hydroxylated α-Al₂O₃(0001) surface with 15.3 bridging OH groups per nm², band of the rock of CH3 bonded to Si (mixed with the antisymmetric Si-C stretch of CH3 bonded to Si; the 3rd highest in wavenumber of 3 such; 2 modes per cell) at the reacting site after the step O-H* + SiMe3(NMe2) → O-SiMe3* + HNMe2, 1.4 nm² cell / PBEsol (remark: not checked against measurements; the product may have lower forms) / absolute IR intensity A per cell (E-field perpendicular to the surface) 26 km/mol
O-site F dopant in amorphous InGaZnO (In/Ga/Zn = 1/3/2), at an O site originally bonded to Ga at 1.85 Å, In at 2.06 Å, In at 2.12 Å, Zn at 2.47 Å, Fermi level at the conduction band minimum, against ½F2 and ½O2 / DD-PBE0 (remark: a learned potential made the glass; not checked against measurements; one site in one model; the ion has left its site, so it's more like an interstitial near a neutral vacancy) / formation energy in charge state -1 0.18 eV
surface reaction cyclo[C(C(C)(CH₃))CHCHC(CH₂)CHCH](a) → cyclo[C(C(C)(CH₃))CHCC(CH₂)CHCH](a) + H(a) on the Ru(0001) facet / optB88-vdW//rev-vdW-DF2 (remark: the same calculation in rev-vdW-DF2 missed its lab check) / reaction barrier measured from the adsorbed reactant 1.01 eV
gas-phase dissociative ionization e⁻ + HfCl3(Me-amd) → HfCl3 + Me-amd⁺ (rearranged) + 2 e⁻, Me-amd: N,N'-dimethylacetamidinato / ωB97M-V//ωB97X-D3(BJ) (remark: not checked against measurements) / thermochemical onset at 0 K 13.38 eV
diamond (carbon), oxygen substitutional, charge +2, no free-carrier scattering, 1e20 defects/cm³ / HSE06 (partly with r2SCAN force constants) + T-matrix and Boltzmann transport (remark: the same calculation in r2SCAN missed its lab check on dopants that give free carriers; from a small supercell, whose images affect the defect strongly) / κ_lat at 300 K with the defects modeled as pure mass disorder 2240 W/mK / phonon thermal conductivity at 300 K with defect-induced force-constant changes but no mass difference 977 W/mK
P at the Σ5 (310)[001] symmetric tilt grain boundary in fcc Cu, 1.24 solute atoms per nm² / RPBE (remark: the same calculation in r2SCAN missed its lab check) / lowest segregation energy E_seg,min with respect to the most stable solute site in bulk Cu (negative if bound) -0.65 eV
bare (111) surface of Cu₂O, ordered monolayer of the thiol C12H23F3S (R-SH → RS* + H*, R = 12,12,12-trifluorododecyl, H* on a surface anion) / BEEF-vdW on rev-vdW-DF2 geometries (remark: this kind of calculation missed its lab check; a non-stoichiometric surface may be more stable; at one density or more, includes a rearrangement of the surface) / most favorable packing density by energy per molecule (2.15 or 3.23) 3.23 molecules/nm²
gas-phase dissociative ionization e⁻ + MeSO3H → CH2SO2OH⁺ (as loosely held pieces) + H + 2 e⁻, parent molecule: methanesulfonic acid / r2SCAN-D4//ωB97X-D3(BJ) (remark: not checked against measurements; DFT may falsely share the charge between the ion's pieces) / thermochemical onset at 0 K 11.37 eV
orthorhombic nickel monosilicide (NiSi) (Pnma), freestanding (100) thin film (t = 0.51 nm), 8 atomic layers, both faces Si-terminated and cut 0.87 Å above the next Ni layer / r²SCAN (remark: not checked against measurements) / per-atom excess energy E_exc vs. bulk (0 K) 0.669 eV/atom / (E − E_bulk)/A at 0 K (A the nominal surface area) 2.31 J m-2
gas-phase ion-pair formation e⁻ + SnMe2Br → SnMe2⁺ + Br⁻ + e⁻ / ωB97M-V//ωB97X-D3(BJ) (remark: not checked against measurements) / thermochemical onset at 0 K 6.81 eV
amorphous InGaZnO4 of low density (5.53 g/cm³), O atom (bonded to 2 In and 2 Zn at 1.98 to 2.20 Å), defect-free, quenched sample 7 / r²SCAN (remark: such values missed their lab check; a learned potential made the glass) / ¹⁷O C_Q 1.27 MHz / η (EFG) 0.55
(Sr, F) co-doped rutile TiO₂ with 1 Sr replacing Ti and 2 F replacing O in 8 formula units, lowest arrangement found, stress-free, space group Imm2 / HSE06 on r2SCAN+rVV10 geometries (remark: not checked against measurements) / calculated electronic band gap 4.20 eV
F-terminated Si(100)-(2×1) (one F per dimer atom), surface Si atom (bonded to 3 Si, and to C of the adsorbate; 1.5 Å below the adsorbate-free surface's top heavy atom) beside reacted GaEt3 (split into C4H10FGa (with F from the slab, with no bond to the surface) and C2H5 (on Si)), coverage 0.85 per nm² / HSE06 ΔSCF on r2SCAN+rVV10 geometries (remark: its lab check passed, but had no case like this; other products may be lower) / Si 2p3/2 BE (vs. E_vac of the adsorbate-free surface, one-point calibration to experiment) 105.81 eV / E_B(Si 2p3/2) − E_B(substrate Si 2p3/2) 0.09 eV
initially bare monoclinic ZrO2(-111), after adsorbing 3.0 HCl per nm², removal of one surface atom as ZrCl4(g), 1.33 nm² cell / HSE06//r2SCAN+rVV10 (remark: not checked against measurements; an upper bound) / energy cost of removal at the easiest site found, with any ligands abstracted from the surface 4.43 eV
Sn at the Cu/TiN coincidence phase boundary with (111) planes facing each other and Ti-terminated TiN, one solute atom per 0.66 nm², matched at 4:3 surface cells, rotated by 30°, TiN strained by -2.4% and -2.4% / r²SCAN (remark: not checked against measurements; an idealized interface, with no sites tried inside the TiN) / E_seg,min (from a bulk Cu substitutional site, negative if bound) -0.36 eV
amorphous SiO2 with 4.1 OH per nm², MoCl5 adsorbed on a full inhibitor layer of tris(dimethylamino)(methyl)silane (bound by SiMe(NMe2)3 + H* → SiC5H15N2* + C2H7N; 1.4 per nm²), 1.45 nm² cell / r2SCAN+rVV10 (remark: one patch of a glass that a learned potential made; the adsorbed precursor is ionized, so this holds only at about one per cell; the slab has a lower form) / shortest Cl–H distance between the molecule and the surface (Cl in the molecule, H in the surface) 2.17 Å / precursor Mo height above the top non-hydrogen atom of the undisturbed layer 0.2 Å / q_Bader of the adsorbed molecule -0.49 e
gas-phase reaction Ir(acac)(CO)2 → Ir(CO)2 + acac, acac: acetylacetonate / a collision-limit estimate on r2SCAN-D4//PBE0-D3(BJ) with Lindemann falloff (remark: not checked against measurements; spin-orbit coupling is treated only roughly) / log10 of an upper bound on the rate constant in s⁻¹ at 300 °C, in 100 Pa of N₂ -20.1
biaxially strained (−1.5%) GaN(0001) with H termination outside the reaction site, reaction CH3* + H* → CH4(g) (recombinative desorption) at two neighbouring top atoms (Ga-CH3 and Ga-H), H on three top atoms in four, 1.02 nm² cell / transition-state theory on rev-vdW-DF2//r2SCAN+rVV10 (remark: r2SCAN+rVV10 missed its lab check on barriers) / log k (base 10, s⁻¹), 700 °C 1.1 / log k (base 10, s⁻¹), 900 °C 3.2 / log k (base 10, s⁻¹), 1100 °C 4.6
Rh (Fm-3m), Pd on Rh's site / RPBE (remark: the same calculation in PBEsol missed its lab check) / elastic dipole P, with P_ij = P δ_ij (positive for expansion of the host) 2.0 eV
4H-SiC (P63mc), vacancy of C next to a vacancy of C, 4H polytype, charge -2, on the C site with 4 Si at 1.89 Å, atom: C with 4 Si at 1.85 to 2.25 Å, 3.0 Å from the defect / r2SCAN ΔSCF (remark: such values missed their lab check) / ΔE_B(C 1s) relative to the same site in the perfect lattice -1.25 eV / C 1s core-level binding energy shift relative to the average over C sites in the perfect crystal -1.27 eV / C 1s initial-state CLS vs. the equivalent site in defect-free bulk -0.82 eV / screening contribution to the C 1s binding-energy shift with respect to the corresponding site in the pristine crystal -0.43 eV
amorphous oxide with a metal composition of In:Ga:Zn = 1:1:4, Zn atom (bonded to 3 O; to 4 O without the defect; 1.78 Å from the defect) at an O vacancy (charge 0; the missing O was bonded to 4 Zn; nearest metals Zn at 1.5 Å, Zn at 1.8 Å, Zn at 1.9 Å, Zn at 2.8 Å and Zn at 3.3 Å) / r²SCAN (remark: such values missed their lab check; a learned potential made the glass; the sign means little, as η is near 1) / ⁶⁷Zn quadrupolar coupling constant C_Q 13.0 MHz / η (EFG) 1
gaseous Mo(NH2)4, name: tetraamidomolybdenum / ωB97M-V without VV10//ωB97X-D3(BJ) / magnitude of the dipole moment 0.00 D
clean (110) facet of Mo, tetrakis(dimethylamido)hafnium adsorbed on a full inhibitor layer of (dimethylamino)trimethylsilane (bound by SiMe3(NMe2) → SiC5H14N* + ½ H2; 2.0 per nm²), less one molecule per cell,, 1.54 nm² cell / r2SCAN+rVV10 (remark: not checked against measurements) / energy change on adsorption of the intact molecule (negative if bound) -2.48 eV
adlayer of NiCp on Si-terminated NiSi2(111), 1.54 nm² cell / rev-vdW-DF2 / work function Φ at 2.6 nm⁻² 4.08 eV / adsorbate Bader charge, averaged over the adlayer, at 2.6 adsorbates/nm² -0.70 e / work function Φ at 3.9 nm⁻² 4.30 eV / adsorbate Bader charge, averaged over the adlayer, at 3.9 adsorbates/nm² -0.45 e
Al vacancy on Al-terminated L12 Al3Sc(110), ideal cut, lowest-energy termination / PBEsol + transition-state theory with r2SCAN vibrations (remark: the same calculation in r2SCAN missed its lab check on pure metals' adatoms) / log10 of the [001]-direction defect diffusion coefficient in cm²/s at 300 °C -9.2 / log10 of the surface diffusion coefficient for mass transport times layer thickness, δD_s in cm³/s, at 100 °C along [001] for the stoichiometric crystal -26.9 / log10 of the surface diffusion coefficient for mass transport times layer thickness, δD_s in cm³/s, at 300 °C along [001] for the stoichiometric crystal -20.8 / log10 of the surface diffusion coefficient for mass transport times layer thickness, δD_s in cm³/s, at 400 °C along [001] for the stoichiometric crystal -19.1
isolated neutral Te–Te diatomic system, lowest electronic state found / scalar-relativistic r2SCAN / energy spacing of the two most stable electronic configurations identified at an interatomic distance of 0.9 Å 0.36 eV / energy spacing of the two most stable electronic configurations identified at an interatomic distance of 1 Å 0.95 eV / energy spacing of the two most stable electronic configurations identified at an interatomic distance of 1.1 Å 0.98 eV / energy spacing of the two most stable electronic configurations identified at an interatomic distance of 1.2 Å 0.99 eV / energy spacing of the two most stable electronic configurations identified at an interatomic distance of 1.3 Å 1 eV / energy spacing of the two most stable electronic configurations identified at an interatomic distance of 1.8 Å 0.99 eV
clean W(110) vs. a-Si₃N₄ bearing 4.3 NH₂/nm² and 4.3 NH/nm², initial uptake of tetrakis(dimethylamido)hafnium after the inhibitor trichloro(propyl)silane (100 Pa; a layer with a one-molecule gap in each cell wherever it stays), precursor at 10 Pa / transition-state theory on r2SCAN+rVV10 (no better than guessing on published processes) (remark: this method missed its lab check on sticking probabilities; first steps on ideal surfaces, not a film's selectivity; one patch of a glass that a learned potential made; the slab has a lower form; this approach missed its lab check on selectivity; uptake on Si3N4 may be too low; uptake on W(110) is rough) / log10 of the relative uptake rate on W(110) versus Si₃N₄ at 150 °C 18.1 / log10 of the relative uptake rate on W(110) versus Si₃N₄ at 250 °C 16.7
monoclinic ZrO2(010) between TiN(001) electrodes with 5.5 more O per nm², interstitial N (0.7 Å outside the electrode's outer plane; nearest its centre are N at 0.0 Å, N at 1.4 Å and Ti at 2.0 Å) in a stack / PBEsol on r2SCAN geometries (remark: atoms' shifts narrowly missed their lab check; one small model of the interface; includes a wider rearrangement of the stack) / defect-induced N 1s core-level binding energy shift (initial-state approximation, single atom at 3.2 Å from the defect centre, higher-valued of 2 groups there) -0.07 eV / defect-induced O 1s BE shift in the initial-state approximation (one atom, 3.2 Å from the defect center) 0.04 eV / defect-induced N 1s BE shift in the initial-state approximation (one atom, 3.3 Å from the defect center) 0.08 eV
Ga-doped SiGe (F-43m, 2.2×10²⁰ cm⁻³, 0.926% of Si sites substituted), ordered alloy, periodic array of neutral dopants, at the undoped r2SCAN lattice, no spin-orbit coupling / TASK on r2SCAN geometries (remark: the same calculation in HSE06 missed its lab check) / calculated doping-induced change in the separation of the host-like conduction and valence band edges -0.027 eV
the gas-phase reaction ZnMe(hmds) → ZnMe + hmds, hmds: bis(trimethylsilyl)amido / PBE0-D3(BJ) (remark: not checked against measurements) / bond dissociation energy at 298 K (as an enthalpy) 378.9 kJ/mol / reaction entropy ΔS_r (298 K, 1 bar) 179 J/(mol K)
the third transition state in the aqueous cleavage of the Ti-O bond of Ti(OH)3-OTi(OH)3 (a cluster model of TiO2) by HO2⁻ (keeping its O-O bond), 3 further explicit waters, etchant at 1 mol/L, a path on which the metal first binds the new group; at this point: Ti-O forms and 2 H transfers / ωB97M-V/SMD//B3LYP-D4 / Wiberg bond order between the central Ti and the leaving O 1.11 / intrinsic atomic orbital partial charge on the central titanium atom 1.46 e / IAO charge q(O) of the leaving atom -0.78 e / Wiberg bond index (WBI) for the incipient Ti–O bond 0.44
clean hexagonal La₂O₃(0001), C atom (in C3H9Si; bonded to 3 H and Si; one of 2 alike) of the adsorbed product of the step SiMe3(NMe2) → SiMe3* + NMe2*, coverage 0.83 per nm² / r2SCAN ΔSCF on r2SCAN+rVV10 geometries (remark: not checked against measurements; the product may have lower forms; a little less sure, as it converged slowly) / C 1s binding energy shift vs. C bound to 3 H and Si in gas-phase DMATMS -0.79 eV / final-state contribution to the C 1s core-level shift relative to C bonded to 3 H and Si in gas-phase SiMe3(NMe2) -1.04 eV